DFT results

formula & space group & theory & result \\
\hline
Cs₆Au₃ICl₂ & C2/m & r2SCAN+rVV10 & NN Cs–Cl separation 3.46 Å; NN Cs–Au separation 3.48 Å; NN Cs–I separation 3.70 Å \\
SrErNpO₆ & P3̄1c & DFT (r2SCAN) & NN Np–O separation 2.01 Å; NN Er–O separation 2.23 Å; NN Sr–O separation 2.56 Å \\
NiPd₁₂Cu₃ & P4/mmm & DFT (r2SCAN) & NN Ni–Pd separation 2.70 Å; nearest-neighbour Pd–Pd distance 2.70 Å; NN Pd–Cu separation 2.71 Å \\
kappa-phase Hf₉Re₄B & - & DFT (r2SCAN) & NN Hf–B separation 2.55 Å; nearest-neighbour Re–Re distance 2.67 Å; NN Hf–Re separation 2.83 Å \\
Ca₆HfO₈ & Fm3̄m & DFT (r2SCAN) & NN Hf–O separation 2.10 Å; NN Ca–O separation 2.38 Å \\
RbMnPuS₃ & Cmcm & r2SCAN+rVV10 & NN Mn–S separation 2.36 Å; NN Pu–S separation 2.79 Å; NN Rb–S separation 3.35 Å \\
Nb₃Br₇Cl & P3m1 & r2SCAN+rVV10 & NN Nb–Cl separation 2.44 Å; NN Nb–Br separation 2.57 Å \\
CsIn(CO₃)₂ & R3̄ & DFT (r2SCAN) & NN C–O separation 1.29 Å; NN In–O separation 2.16 Å; NN Cs–O separation 3.05 Å \\
elpasolite Cs₂NaLuF₆ & - & DFT (r2SCAN) & NN Lu–F separation 2.14 Å; NN Na–F separation 2.34 Å; NN Cs–F separation 3.17 Å \\
Ni₇Ir₃ & C2/m & DFT (r2SCAN) & nearest-neighbour Ni–Ni distance 2.50 Å; NN Ni–Ir separation 2.51 Å \\
ordered CeGa₀.₅Al₂.₅ & Amm2 & DFT (r2SCAN) & nearest-neighbour Al–Al distance 2.73 Å; NN Ga–Al separation 2.74 Å; NN Ce–Al separation 3.15 Å; NN Ce–Ga separation 3.15 Å \\
C₁₂H₇Br₂N & P2₁ & r2SCAN+rVV10 & NN H–N separation 1.01 Å; NN C–H separation 1.08 Å; NN C–N separation 1.37 Å; nearest-neighbour C–C distance 1.38 Å; NN C–Br separation 1.91 Å \\
AlTa2Te4 & P21/c & r2SCAN+rVV10 & NN Al–Te separation 2.72 Å; NN Ta–Te separation 2.81 Å \\
C₄H₁₂N₆O₄S₂ & C2/c & r2SCAN+rVV10 & NN H–O separation 0.98 Å; NN H–N separation 1.02 Å; NN C–N separation 1.30 Å; NN C–S separation 1.74 Å \\
Na₃B₆O₁₀Br & Pnma & DFT (r2SCAN) & NN B–O separation 1.36 Å; NN Na–O separation 2.33 Å; NN Na–Br separation 2.97 Å \\
Mg₄Ag₃Sn & R3̄m & DFT (r2SCAN) & NN Mg–Ag separation 2.79 Å; NN Mg–Sn separation 2.97 Å \\
BaEr2ZnO5 & Pnma & DFT (r2SCAN) & NN Zn–O separation 1.97 Å; NN Er–O separation 2.27 Å; NN Ba–O separation 2.70 Å \\
Y3Rh2PtZn3 & P-62m & DFT (r2SCAN) & NN Pt–Zn separation 2.64 Å; NN Rh–Zn separation 2.72 Å; NN Y–Rh separation 2.90 Å \\
Ba₂Mg₄AuGe₃ & P4̄m2 & DFT (r2SCAN) & NN Mg–Ge separation 2.69 Å; NN Mg–Au separation 2.72 Å; NN Ba–Au separation 3.58 Å \\
Na₂Ag₂Br₅ & Ima2 & r2SCAN+rVV10 & NN Ag–Br separation 2.63 Å; NN Na–Br separation 2.82 Å \\
RbPbSb & Pnma & r2SCAN+rVV10 & NN Pb–Sb separation 3.07 Å; NN Rb–Sb separation 3.73 Å \\
D019 Fe₃Ga & - & DFT (r2SCAN) & nearest-neighbour Fe–Fe distance 2.47 Å; NN Fe–Ga separation 2.58 Å \\
Sc6Au5Sn & Immm & DFT (r2SCAN) & NN Sc–Au separation 2.90 Å; NN Sc–Sn separation 3.00 Å \\
MgPt₄Zn₈ & I4/mmm & DFT (r2SCAN) & NN Pt–Zn separation 2.56 Å; NN Mg–Zn separation 2.86 Å \\